Computed values

- TiCrC2 (space group P63/mmc), N-for-C substitution (N(C)), 1 in 16: DFT-PBEsol DOS near EF (about ±0.4 eV) 0.266 states/eV per atom
- Cd2SnO4 (space group Pbam): MS1 computed largest eigenvalue gap in the neighborhood of the Fermi level 0.888 eV, computed HOMO-LUMO gap 0.888 eV
- CrB-type YSi (space group Cmcm), (001) surface, 22.8 Å film: v2-sregTM workfunction 3.20 eV
- Cr6AlP (space group Pm-3), Cl substituting for P, 1 in 4: DFT-PBEsol DOS near EF (about ±0.4 eV) 0.766 states/eV per atom
- YNiGe2 (space group Cmcm), (001) surface plane, 6.2 Å film: DFT-PBEsol DOS near EF (about ±0.2 eV) 0.818 states/eV per atom
- MgCu2Zn4 (space group I4/mmm): DFT (LDA) DOS near EF (about ±0.2 eV) 0.306 states/eV per atom
- BaScAu (space group P4/nmm), (100) surface plane, 7.2 Å film: rev-vdW-DF2 DOS near EF (about ±0.2 eV) 1.694 states/eV per atom
- ScS (space group P63/mmc), (10-10) surface, 6.1 Å film: HISS workfunction 3.49 eV
- MgYCoCu3 (space group R3m): SevenNet-l3i5 (machine-learned potential) vt (polycrystal) 2.518 km s⁻¹, Debye temperature (elastic) 338.8 K
- LaCuNiGe2 (space group P4/nmm): r²SCAN+rVV10 E_f -0.68 eV/atom
- 2H-MoSe2 (space group P63/mmc), Na substituting for Mo, 1 in 8: HSE06+D3(BJ) substitution energy 5.25 eV
- Co3Ga2SnGe (space group C2/c): DFT (r2SCAN) average volume per atom 14.0 Å^3/atom